DFT results

Sr3Au4Sb4 [Immm, no. 71] was studied in r2SCAN+rVV10, where its density of states at the Fermi level with spin-orbit coupling equals 0.29 per eV per atom. TlNpVO6 [C2, no. 5] was studied in r2SCAN, where its electron effective mass equals 6.10 m₀. Within r2SCAN, PtGa2Al6 [Immm] is found to have an ε2^inter(3 eV) of 28 and an ε2^inter(5 eV) of 5.5. CrV2Cl6 [P-1] was studied in r2SCAN+U+rVV10, where its electron effective mass equals 16.00 m₀. Y2AgAu2 [P4/mbm, no. 127] was studied in r2SCAN, where its shortest Y–Au distance equals 2.90 Å and its shortest Ag–Au distance equals 3.06 Å. Bi2MnS4 [C2/m, no. 12] was studied in r2SCAN, where its m*_DOS (electrons) equals 0.75 m₀, its 300 K effective density of conduction-band states NC equals 1.6e+19 cm⁻³, its ΔE to next CB (same spin) equals 0.08 eV, its mh* equals 0.82 m₀, its hole density-of-states effective mass equals 1.0 m₀ and its valence-band effective DOS at 300 K equals 2.5e+19 cm⁻³. GdYbV2O8 [I-4m2, no. 119] was studied in r2SCAN, where its shortest V–O distance equals 1.70 Å, its shortest Yb–O distance equals 2.29 Å and its shortest Gd–O distance equals 2.32 Å. Sr2Pd6GaSi [C2/m, no. 12] was studied in r2SCAN, where its mean Bader atomic volume of strontium equals 19.3 Å³, its mean Bader atomic volume of palladium equals 22.8 Å³, its mean Bader atomic volume of gallium equals 16.1 Å³ and its mean Bader atomic volume of silicon equals 12.8 Å³. CdSb-type zinc monoarsenide was studied in r2SCAN, where its Zn 3d orbital occupancy per atom equals 10, its mean energy of the filled zinc 3d states measured from the valence band edge equals -7.51 eV, its As 4s orbital occupancy per atom equals 1.8, its mean energy of the filled arsenic 4s states measured from the valence band edge equals -11.20 eV, its As 4p orbital occupancy per atom equals 4.1 and its mean energy of the filled arsenic 4p states measured from the valence band edge equals -3.33 eV. Within r2SCAN, Ba2Ag3Sn [Fmmm, no. 69] is found to have a density of states at the Fermi level with spin-orbit coupling of 0.49 per eV per atom. BaCaN4 [C2, no. 5] was studied in r2SCAN, where its slope of ln(magnetic moment) vs. ln(volume) equals 1.52 and its bulk modulus equals 56.1 GPa. Zn6Ga2Al [C2/m, no. 12] was studied in r2SCAN, where its volume-normalized absorption cross section of a small nanosphere in water (400–700 nm) equals 5.8 μm²/μm³ and its volume-normalized absorption cross section of a small nanosphere in water (700–1350 nm) equals 2.1 μm²/μm³. Eu4N2HBr [R-3m, no. 166] was studied in r2SCAN, where its orbital-resolved DOS at EF for Eu 5d (eV⁻¹ per Eu atom) equals 0.12, its orbital-resolved DOS at EF for Eu 4f (eV⁻¹ per Eu atom) equals 1.22, its orbital-resolved DOS at EF for N 2p (eV⁻¹ per N atom) equals 0.12, its orbital-resolved DOS at EF for H 1s (eV⁻¹ per H atom) equals 0.008 and its orbital-resolved DOS at EF for Br 4p (eV⁻¹ per Br atom) equals 0.032. Within r2SCAN+rVV10, SbN2Se2 [C2/m] is found to have an E_f of -0.11 eV/atom. Within r2SCAN, CrCoAlB2 [Amm2, no. 38] is found to have an E_f of -0.31 eV/atom. LaSBr [P21/c] was studied in r2SCAN+rVV10 shifted to the HSE06 gap, where its refractive index n (λ → ∞) equals 2.21, its high-frequency dielectric constant equals 4.87, its 589 nm refractive index equals 2.30, its optical birefringence (λ → ∞) equals 0.095, its Δn(589 nm) equals 0.116 and its V-number equals 17. ScHfNi2Sb2 [I-42d] was studied in r2SCAN, where its ε2^inter(0.5 eV) equals 2.0, its ε2^inter(0.75 eV) equals 0.75, its ε2^inter(1 eV) equals 0.79, its ε2^inter(1.25 eV) equals 1.8, its ε2^inter(1.5 eV) equals 3.9 and its ε2^inter(2 eV) equals 11. Within r2SCAN, Zr2CoCu [P21/m, no. 11] is found to have a modulus of rigidity (G) of 34.5 GPa, a Young's modulus of elasticity of 94.8 GPa, a Poisson ratio (ν) of 0.37, a ρ_calc of 7.50 g cm⁻³, a bulk modulus of 123 GPa and a universal anisotropy index (5G_V/GR + KV/KR − 6) of 3.3. Within r2SCAN, MnAu4 [I4/mmm, no. 139] is found to have a magnitude of the spin contribution to the manganese magnetic moment in the presence of SOC of 4.14 Bohr magnetons. ScCu4ZnAl2 [R-3m, no. 166] was studied in r2SCAN, where its unscreened Drude plasma energy equals 6.01 eV, its minimum unscreened ħω_p over polarizations equals 5.71 eV, its energy of the lowest-lying plasmon equals 14.55 eV, its LSPR quality factor −ε′/ε″ (λ = 633 nm) equals 0.38, its fraction of incident sunlight absorbed by an opaque specimen equals 34 % and its luminous transmittance T_lum for a 10 nm thin film equals 29 %. Within r2SCAN, RuRhPt4 [P4/mmm] (remark: metallic, and in good metals electrons carry most of the heat) is found to have a Pugh's ductility index (B/G) of 2.45, a P-wave velocity VP of 4.79 km s⁻¹, a transverse speed of sound of 2.46 km s⁻¹, an average sound velocity of 2.76 km s⁻¹, a Debye temperature TD of 334 K and a minimum lattice contribution to the thermal conductivity of 0.90 W m-1 K-1. Ca2Ni2Si [Fdd2] was studied in r2SCAN, where its elastic stiffness C11 equals 109 GPa, its elastic stiffness C12 equals 66.5 GPa, its elastic stiffness C13 equals 43.6 GPa, its elastic stiffness C22 equals 125 GPa, its elastic stiffness C23 equals 46.6 GPa and its elastic stiffness C33 equals 107 GPa. Within r2SCAN+rVV10, SnSbP [Cm] is found to have a density of states at the Fermi energy of 0.20 per eV per atom. Within r2SCAN + spin-orbit coupling, Sc2Mg3Co2 [Cmmm, no. 65] is found to have a Sc orbital moment for magnetization along the b axis of -0.005 Bohr magnetons, a Co orbital moment for magnetization along the b axis of 0.058 Bohr magnetons, a Sc orbital moment for magnetization along the c axis of -0.004 Bohr magnetons and a Co orbital moment for magnetization along the c axis of 0.048 Bohr magnetons.